First-principles data

## Th(NO3)2(OH)2·2H2O in C2/c
HSE06 with spin-orbit coupling where it matters, over all directions results
average electron effective mass: 4.30 m_0

## wolframite-type NbScO4 in P2/c
r2SCAN+rVV10, without spin-orbit coupling, over all directions results
average electron effective mass: 2.31 m_0

## Ga2MgSiN4 in I-42m
r2SCAN results
average electron effective mass: 0.27 m_0

## mullite-type Ga4Bi2O9
HSE06 with spin-orbit coupling where it matters, over all directions results
average electron effective mass: 0.74 m_0

## orthorhombic LuLaO3
r2SCAN+rVV10 results
average electron effective mass: 2.79 m_0

## Y3ScO6 in Ia-3, carriers: electrons
HSE06 with spin-orbit coupling where it matters, over all directions results
average electron effective mass: 0.67 m_0

## AlYO3 perovskite
r2SCAN+rVV10 results
average electron effective mass: 1.99 m_0

## ordered Mg0.5Zn0.5O in Pmc21
HSE06 with spin-orbit coupling where it matters, over all directions results
average electron effective mass: 0.32 m_0

## Mg4HgS5 in Cmc21
r2SCAN, without spin-orbit coupling, over all directions results
average electron effective mass: 0.37 m_0

## SnTi3O8 in Immm
r2SCAN, without spin-orbit coupling, over all directions results
average electron effective mass: 1.06 m_0

## pyrophanite (TiMnO3) in R-3
r2SCAN+U, without spin-orbit coupling, over all directions results
average electron effective mass: 4.54 m_0

## tetragonal Ruddlesden-Popper Hf2Sr3O7 in I4/mmm
HSE06 with spin-orbit coupling where it matters, over all directions results
average electron effective mass: 0.53 m_0

## ZrTl2O3 in P21/m
r2SCAN, over all directions results
average electron effective mass: 0.31 m_0

## Ruddlesden–Popper Ti2Sr3O7
HSE06 with spin-orbit coupling where it matters, over all directions results
average electron effective mass: 0.62 m_0

## Ta2Bi4O11 in P-1
HSE06 with spin-orbit coupling where it matters results
average electron effective mass: 2.22 m_0

## wurtzite-derived Mg2SbN3 in Cmc21
HSE06 with spin-orbit coupling where it matters, over all directions results
average electron effective mass: 0.25 m_0

## RbLaW2O8 in C2/m
r2SCAN+rVV10 results
average electron effective mass: 6.92 m_0

## Ta2ZnO6 in Imm2
HSE06 with spin-orbit coupling where it matters, over all directions results
average electron effective mass: 0.90 m_0

## ordered Hg0.5Cd0.5O in C2/m
HSE06 with spin-orbit coupling where it matters, over all directions results
average electron effective mass: 0.36 m_0

## Sn2La2O7 in Fd-3m
HSE06 with spin-orbit coupling where it matters, over all directions results
average electron effective mass: 0.35 m_0

## Mg6TiO8 in Fm-3m
HSE06 with spin-orbit coupling where it matters, over all directions results
average electron effective mass: 3.97 m_0

## CdLaCsS3 in Cmcm
r2SCAN+rVV10, without spin-orbit coupling, over all directions results
average electron effective mass: 0.38 m_0

## Sr3Sc4O9 in R3
HSE06 with spin-orbit coupling where it matters, over all directions results
average electron effective mass: 0.81 m_0

## ordered Ca4Hg0.5Zn0.5Fe3Si8O24 in C2, carriers: electrons
HSE06 with spin-orbit coupling where it matters, over all directions results
remark: without spin-orbit coupling
average electron effective mass: 0.83 m_0